## In$_{5}$PAs$_{4}$ (space group I-4)
HSE06 results
calculated E$_{g}$ (direct): 0.554 eV

## Sn$_{2}$Pb$_{4}$SiO$_{8}$ (space group I-4m2)
r2SCAN results
directionally averaged hole effective mass (harmonic mean): 0.864 m₀
Γ-point frequency of the computational cell's topmost phonon branch: 833.7 1/cm